Q: What does PBEsol+DMFT at 600 K give for YCrO3 (space group Pnma) (double counting: following, kelvin: 600)?
A: The magnetic ions' share of the states at the poorer edge of the gap by DMFT, taken as 0 if there is no gap or a wide band sets it is 78 % and the mean lasting moment of the Cr atoms by DMFT is 2.9 μB.